compound & space group & system & functional & result & experimental value \\
\hline
CoGeSi & P6$_{3}$/mmc & - & WC & electronic DOS in a window of about ±0.2 eV centered on the Fermi energy 0.582 states/eV per atom & - \\
intermetallic Y$_{4}$PdAu$_{2}$Zn & R$\bar{3}$m & in the unit cell of Y$_{4}$PdCu$_{2}$Zn & r²SCAN+rVV10 & electronic DOS in a window of about ±0.2 eV centered on the Fermi energy 0.509 states/eV per atom & - \\
Mo5W4Al & P4/mmm & on the lattice of Ta5W4Al & DFT-r2SCAN & electronic DOS in a window of about ±0.2 eV centered on the Fermi energy 0.781 states/eV per atom; polycrystalline shear modulus in the Voigt-Reuss-Hill approximation 85.80 GPa; Hill Young's modulus E$_{H}$ 223.9 GPa; C$_{11}$ 335.9 GPa; C$_{12}$ 114.0 GPa; C$_{13}$ 135.8 GPa & - \\
intermetallic MgPd$_{3}$Cu$_{2}$ & P$\bar{3}$m1 & - & DFT-r2SCAN & electronic DOS in a window of about ±0.2 eV centered on the Fermi energy 0.204 states/eV per atom & - \\
calcium vanadium chromium boride (CaVCrB$_{6}$) & Imm2 & biaxial ε$_{∥}$ = +1.6%, (001) plane & HSE12s & electronic DOS in a window of about ±0.2 eV centered on the Fermi energy 0.309 states/eV per atom; elastic strain energy 6.796 meV per atom; ⟨σ$_{∥}$⟩ (tension positive) 7.172 GPa & - \\
intermetallic FePt$_{6}$Ni & P4/mmm & - & DFT (LDA) & electronic DOS in a window of about ±0.2 eV centered on the Fermi energy 1.178 states/eV per atom; highest spin magnetic moment among all atomic sites 2.983 Bohr magnetons & - \\
HfSTe & R$\bar{3}$m & at a pressure of 2 GPa & r²SCAN+rVV10 & electronic DOS in a window of about ±0.2 eV centered on the Fermi energy 0.171 states/eV per atom & - \\
Nb3Ru3Ga2 & R3m & - & DFT-HSE06 & electronic DOS in a window of about ±0.2 eV centered on the Fermi energy 0.480 states/eV per atom & - \\
MnAu2 & I4/mmm & - & DFT (LDA) & electronic DOS in a window of about ±0.2 eV centered on the Fermi energy 0.336 states/eV per atom; ⟨v$_{F}$⟩ 7.276 10⁵ m/s; DOS spin polarization near E$_{F}$ -5.70 %; highest spin magnetic moment among all atomic sites 3.578 Bohr magnetons & ordered moment 3.04 μB (tetragonal, for Mn, 290 K) \\
tin indium oxide (SnInO$_{4}$) & I$\bar{4}$m2 & biaxial ε$_{∥}$ = -1.2%, (110) plane & DFT-r2SCAN & electronic DOS in a window of about ±0.2 eV centered on the Fermi energy 1.091 states/eV per atom; elastic strain energy 1.333 meV per atom; ⟨σ$_{∥}$⟩ (tension positive) -1.164 GPa & - \\
intermetallic RuRh$_{2}$Al$_{3}$ & P4/mmm & in the unit cell of RuRh$_{2}$Ga$_{3}$ & optPBE-vdW & electronic DOS in a window of about ±0.2 eV centered on the Fermi energy 0.304 states/eV per atom & - \\
Tl2AgSb & Amm2 & - & DFT-HSE06 & electronic DOS in a window of about ±0.2 eV centered on the Fermi energy 0.247 states/eV per atom; ⟨v$_{F}$⟩ 8.930 10⁵ m/s & - \\
intermetallic CaAg$_{2}$Ga$_{3}$ & P6/mmm & - & DFT-PBEsol & electronic DOS in a window of about ±0.2 eV centered on the Fermi energy 0.275 states/eV per atom & - \\
AlB2-type TiB2 & P6/mmm & +1.12% shear strain between [1-100] and [11-20] & r²SCAN+rVV10 & electronic DOS in a window of about ±0.2 eV centered on the Fermi energy 0.128 states/eV per atom; elastic strain energy 1.029 meV per atom; σ$_{shear}$ 3.466 GPa & - \\
Na3Ga3Se4Te2 & - & sheet & DFT-r2SCAN & electronic DOS in a window of about ±0.2 eV centered on the Fermi energy 0.297 states/eV per atom & - \\
SnNi$_{2}$La$_{2}$SiAs$_{2}$ & P4mm & biaxial ε$_{∥}$ = +0.5%, (001) plane & DFT (LDA) & electronic DOS in a window of about ±0.2 eV centered on the Fermi energy 0.620 states/eV per atom & - \\
orthorhombic nickel germanide & Pnma & +2% (001) biaxial strain, out-of-plane dimension fixed & DFT-r2SCAN & electronic DOS in a window of about ±0.2 eV centered on the Fermi energy 0.278 states/eV per atom; ⟨σ$_{∥}$⟩ (tension positive) 6.497 GPa & - \\
PbGe$_{3}$C$_{2}$ & P3m1 & biaxial ε$_{∥}$ = -2.25%, (11$\bar{2}$0) plane & MS0 & electronic DOS in a window of about ±0.2 eV centered on the Fermi energy 0.095 states/eV per atom; elastic strain energy 11.42 meV per atom; ⟨σ$_{∥}$⟩ (tension positive) -4.721 GPa & - \\
1T-platinum diselenide & P$\bar{3}$m1 & biaxial ε$_{∥}$ = +2.25%, (0001) plane & DFT-r2SCAN & electronic DOS in a window of about ±0.2 eV centered on the Fermi energy 0.228 states/eV per atom; ⟨v$_{F}$⟩ 3.995 10⁵ m/s & - \\
NbSiSe & P4/nmm & biaxial ε$_{∥}$ = -0.8%, (001) plane & DFT (LDA) & electronic DOS in a window of about ±0.2 eV centered on the Fermi energy 0.446 states/eV per atom & - \\
intermetallic PtGa & R$\bar{3}$m & - & DFT-HSE06 & electronic DOS in a window of about ±0.2 eV centered on the Fermi energy 0.278 states/eV per atom; ⟨v$_{F}$⟩ 10.81 10⁵ m/s & - \\
intermetallic ReAl & Pm$\bar{3}$m & in the unit cell of MnAl & PBEsol+SOC & electronic DOS in a window of about ±0.2 eV centered on the Fermi energy 1.013 states/eV per atom & - \\
CoNi2Si4 & R-3m & on the lattice of PtNi2Si4 & DFT-PBEsol & electronic DOS in a window of about ±0.2 eV centered on the Fermi energy 0.426 states/eV per atom; polycrystalline shear modulus in the Voigt-Reuss-Hill approximation 61.68 GPa; Hill Young's modulus E$_{H}$ 159.5 GPa; C$_{11}$ 194.6 GPa; C$_{12}$ 120.8 GPa; C$_{13}$ 63.53 GPa & - \\
intermetallic AuCu$_{3}$ & I4/mmm & +4.5% axial strain in the [001] direction & optB86b-vdW & electronic DOS in a window of about ±0.2 eV centered on the Fermi energy 0.281 states/eV per atom; ⟨v$_{F}$⟩ 10.50 10⁵ m/s; elastic strain energy 6.638 meV per atom; applied uniaxial stress (σ > 0 for tension) 3.742 GPa & - \\